crystal & case & method & remark & result \\
\hline
wurtzite AlN with Yb on 33.3% of the cation sites & stress-free, one quasi-random Al32Yb16N48 cell, single domain & LDA & not checked against measurements & elastic constant C11 275 GPa; elastic constant C12 144 GPa; elastic constant C13 133 GPa; elastic constant C33 217 GPa; elastic constant C44 84 GPa \\
Zn and Si co-doped wurtzite AlN (8.33% and 8.33% of cation sites, respectively) & (0001) film, ε$_{xx}$ = ε$_{yy}$ = +1%, single SQS cell (Al$_{40}$Zn$_{4}$Si$_{4}$N$_{48}$), single ferroelectric domain & LDA & not checked against measurements & elastic constant C11 369 GPa; elastic constant C12 129 GPa; elastic constant C13 111 GPa; elastic constant C33 340 GPa; elastic constant C44 113 GPa \\
calcium-doped ZrO$_{2}$ in the polar Pca2_1 phase, Ca on 3.12% of cation sites with compensating V_O on 1.56% of O sites & (001) film, +2% biaxial strain, Zr$_{31}$CaO$_{63}$ SQS cell, single domain, axis 1 = long axis, axis 3 ∥ P (fluorite reference) & r2SCAN+rVV10 & not checked against measurements & elastic constant C11 251 GPa; elastic constant C22 347 GPa; elastic constant C33 338 GPa; elastic constant C23 106 GPa; elastic constant C13 75 GPa; elastic constant C12 76 GPa \\
wurtzite AlN with Mg and Zr substituting for 12.5% and 12.5% of all cations, respectively, and occupying entire [0001] cation columns & fully relaxed Al$_{36}$Mg$_{6}$Zr$_{6}$N$_{48}$ supercell, single-domain & r2SCAN & not checked against measurements & elastic constant C11 333 GPa; elastic constant C12 142 GPa; elastic constant C13 112 GPa; elastic constant C33 291 GPa; elastic constant C44 107 GPa \\
polar orthorhombic (Pca21) Hf0.75Zr0.25O2 with Sr on 3.12% of the cation sites and compensating vacancies on 1.56% of the O sites & stress-free, one quasi-random Hf23Zr8SrO63 cell, single domain, axis 1 the long one and 3 along the polarization as counted from fluorite & r2SCAN+rVV10 & not checked against measurements & elastic constant C11 383 GPa; elastic constant C22 383 GPa; elastic constant C33 378 GPa; elastic constant C23 124 GPa; elastic constant C13 115 GPa; elastic constant C12 148 GPa \\
wurtzite-type ZnO containing In at 12.5% of cation sites and charge-balancing cation vacancies at 6.25% of cation sites & fully relaxed, single Zn$_{39}$In$_{6}$O$_{48}$ SQS, single domain & r2SCAN+rVV10 & not checked against measurements & elastic constant C11 168 GPa; elastic constant C12 108 GPa; elastic constant C13 88 GPa; elastic constant C33 149 GPa; elastic constant C44 33 GPa \\
HfO$_{2}$ in the polar orthorhombic (Pca2₁) phase with anion-site N (3.12%) and compensating vacancies on 1.56% of the O sites & single-domain (001)-oriented film, +2% biaxial strain, Hf$_{32}$O$_{61}$N$_{2}$ supercell, axis 1 along the long axis, axis 3 along the polarization referenced to fluorite & r2SCAN+rVV10 & not checked against measurements & elastic constant C11 298 GPa; elastic constant C22 385 GPa; elastic constant C33 381 GPa; elastic constant C23 117 GPa; elastic constant C13 84 GPa; elastic constant C12 94 GPa \\
charge-compensated Y/Ti co-doped polar orthorhombic Hf$_{0.5}$Zr$_{0.5}$O$_{2}$ (Pca2_1) with Y on 12.5% and Ti on 6.25% of cation sites and vacancies on 3.12% of O sites & cell and ions relaxed to zero stress, single Hf$_{13}$Zr$_{13}$Y$_{4}$Ti$_{2}$O$_{62}$ SQS cell, single-domain state, 1 along the long axis, 3 along P measured from the fluorite phase & r2SCAN+rVV10 & not checked against measurements & elastic constant C11 351 GPa; elastic constant C22 394 GPa; elastic constant C33 391 GPa; elastic constant C23 131 GPa; elastic constant C13 111 GPa; elastic constant C12 143 GPa \\
Y,H-codoped polar orthorhombic Hf$_{0.5}$Zr$_{0.5}$O$_{2}$ (Pca2₁) with Y on 3.12% of cation sites and H on 1.56% of anion sites & cell and ions relaxed to zero stress, single Zr$_{16}$Hf$_{15}$YO$_{63}$H SQS cell, single-domain state, 1 along the long axis, 3 along P measured from the fluorite phase & LDA & not checked against measurements & elastic constant C11 408 GPa; elastic constant C22 401 GPa; elastic constant C33 384 GPa; elastic constant C23 136 GPa; elastic constant C13 132 GPa; elastic constant C12 167 GPa \\
wurtzite BeO doped with 16.7% Zn on the cation sites & fully relaxed, single Be$_{40}$Zn$_{8}$O$_{48}$ SQS, single domain & LDA & not checked against measurements & elastic constant C11 389 GPa; elastic constant C12 140 GPa; elastic constant C13 112 GPa; elastic constant C33 423 GPa; elastic constant C44 112 GPa \\
Pca2_1 ZrO$_{2}$:Al with 6.25% Al on the cation sublattice and 1.56% compensating plus 1.56% uncompensated V_O on the O sublattice & cell and ions relaxed to zero stress, single Zr$_{30}$Al$_{2}$O$_{62}$ SQS cell, single-domain state, 1 along the long axis, 3 along P measured from the fluorite phase & PBEsol & not checked against measurements & elastic constant C11 315 GPa; elastic constant C22 362 GPa; elastic constant C33 360 GPa; elastic constant C23 125 GPa; elastic constant C13 100 GPa; elastic constant C12 130 GPa \\
Ga and La co-doped wurtzite AlN (16.7% and 16.7% of cation sites, respectively) & fully relaxed, single Al$_{32}$Ga$_{8}$La$_{8}$N$_{48}$ SQS, single domain & PBEsol & not checked against measurements & elastic constant C11 260 GPa; elastic constant C12 121 GPa; elastic constant C13 99 GPa; elastic constant C33 286 GPa; elastic constant C44 71 GPa \\
yttrium-doped HfO$_{2}$ in the polar Pca2_1 phase, Y on 6.25% of cation sites with compensating V_O on 1.56% of O sites & (111) film, +1% biaxial strain, Hf$_{30}$Y$_{2}$O$_{63}$ SQS cell, single domain, axis 1 = long axis, axis 3 ∥ P (fluorite reference) & r2SCAN & not checked against measurements & elastic constant C11 326 GPa; elastic constant C22 387 GPa; elastic constant C33 386 GPa; elastic constant C23 121 GPa; elastic constant C13 91 GPa; elastic constant C12 123 GPa \\
magnesium-doped ZrO$_{2}$ in the polar Pca2_1 phase, Mg on 3.12% of cation sites with compensating V_O on 1.56% of O sites & (111) film, -3% biaxial strain, Zr$_{31}$MgO$_{63}$ SQS cell, single domain, axis 1 = long axis, axis 3 ∥ P (fluorite reference) & r2SCAN+rVV10 & not checked against measurements & elastic constant C11 421 GPa; elastic constant C22 394 GPa; elastic constant C33 364 GPa; elastic constant C23 131 GPa; elastic constant C13 138 GPa; elastic constant C12 181 GPa \\
Pca2₁ HfO$_{2}$ with Al on 12.5% and Nb on 12.5% of the cation sites & cell and ions relaxed to zero stress, single Hf$_{24}$Al$_{4}$Nb$_{4}$O$_{64}$ SQS cell, single-domain state, 1 along the long axis, 3 along P measured from the fluorite phase & PBEsol & not checked against measurements & elastic constant C11 215 GPa; elastic constant C22 353 GPa; elastic constant C33 337 GPa; elastic constant C23 108 GPa; elastic constant C13 38 GPa; elastic constant C12 82 GPa \\
wurtzite Al$_{0.67}$Sc$_{0.33}$N doped with 16.7% Y on the cation sites & (0001) film, ε$_{xx}$ = ε$_{yy}$ = -2%, single SQS cell (Al$_{24}$Sc$_{16}$Y$_{8}$N$_{48}$), single ferroelectric domain & LDA & not checked against measurements & elastic constant C11 261 GPa; elastic constant C12 161 GPa; elastic constant C13 140 GPa; elastic constant C33 181 GPa; elastic constant C44 81 GPa \\
strontium-doped Hf$_{0.5}$Zr$_{0.5}$O$_{2}$ in the polar Pca2_1 phase, Sr on 3.12% of cation sites with compensating V_O on 1.56% of O sites & (001) film, -2% biaxial strain, Zr$_{16}$Hf$_{15}$SrO$_{63}$ SQS cell, single domain, axis 1 = long axis, axis 3 ∥ P (fluorite reference) & r2SCAN & not checked against measurements & elastic constant C11 426 GPa; elastic constant C22 381 GPa; elastic constant C33 404 GPa; elastic constant C23 141 GPa; elastic constant C13 134 GPa; elastic constant C12 185 GPa \\
zinc-doped Hf$_{0.5}$Zr$_{0.5}$O$_{2}$ in the polar Pca2_1 phase, Zn on 3.12% of cation sites with compensating V_O on 1.56% of O sites & (001) film, +2% biaxial strain, Zr$_{16}$Hf$_{15}$ZnO$_{63}$ SQS cell, single domain, axis 1 = long axis, axis 3 ∥ P (fluorite reference) & r2SCAN+rVV10 & not checked against measurements & elastic constant C11 255 GPa; elastic constant C22 361 GPa; elastic constant C33 354 GPa; elastic constant C23 110 GPa; elastic constant C13 75 GPa; elastic constant C12 76 GPa \\
polar orthorhombic (Pca21) HfO2 with Ce on 25% of the cation sites & stress-free, one quasi-random Hf24Ce8O64 cell, single domain, axis 1 the long one and 3 along the polarization as counted from fluorite & LDA & not checked against measurements & elastic constant C11 362 GPa; elastic constant C22 403 GPa; elastic constant C33 400 GPa; elastic constant C23 160 GPa; elastic constant C13 145 GPa; elastic constant C12 161 GPa \\
wurtzite AlN doped with 33.3% Gd on the cation sites & (0001) film, ε$_{xx}$ = ε$_{yy}$ = -3%, single SQS cell (Al$_{32}$Gd$_{16}$N$_{48}$), single ferroelectric domain & LDA & not checked against measurements & elastic constant C11 241 GPa; elastic constant C12 133 GPa; elastic constant C13 132 GPa; elastic constant C33 286 GPa; elastic constant C44 42 GPa \\
Hf$_{0.25}$Zr$_{0.75}$O$_{2}$ in the polar orthorhombic phase (space group Pca2_1, No. 29) with uncompensated V_O on 3.12% of O sites & cell and ions relaxed to zero stress, single Zr$_{24}$Hf$_{8}$O$_{62}$ SQS cell, single-domain state, 1 along the long axis, 3 along P measured from the fluorite phase & HSE06 & not checked against measurements & elastic constant C11 358 GPa; elastic constant C22 392 GPa; elastic constant C33 369 GPa; elastic constant C23 124 GPa; elastic constant C13 102 GPa; elastic constant C12 139 GPa \\
wurtzite Al$_{0.67}$Sc$_{0.33}$N with Ca on 6.25% of the cation sites and compensating vacancies on 2.08% of the N sites & fully relaxed, single Al$_{29}$Sc$_{16}$Ca$_{3}$N$_{47}$ SQS, single domain & HSE06 & not checked against measurements & elastic constant C11 264 GPa; elastic constant C12 134 GPa; elastic constant C13 121 GPa; elastic constant C33 196 GPa; elastic constant C44 96 GPa \\
charge-compensated La/Gd co-doped polar orthorhombic ZrO$_{2}$ (Pca2_1) with La on 6.25% and Gd on 6.25% of cation sites and vacancies on 3.12% of O sites & cell and ions relaxed to zero stress, single Zr$_{28}$La$_{2}$Gd$_{2}$O$_{62}$ SQS cell, single-domain state, 1 along the long axis, 3 along P measured from the fluorite phase & r2SCAN & not checked against measurements; the polar phase is strongly distorted & elastic constant C11 310 GPa; elastic constant C22 369 GPa; elastic constant C33 368 GPa; elastic constant C23 132 GPa; elastic constant C13 102 GPa; elastic constant C12 131 GPa \\
wurtzite AlN with Ca on 6.25% of the cation sites and compensating vacancies on 2.08% of the N sites & fully relaxed, single Al$_{45}$Ca$_{3}$N$_{47}$ SQS, single domain & r2SCAN & not checked against measurements & elastic constant C11 339 GPa; elastic constant C12 119 GPa; elastic constant C13 86 GPa; elastic constant C33 287 GPa; elastic constant C44 104 GPa \\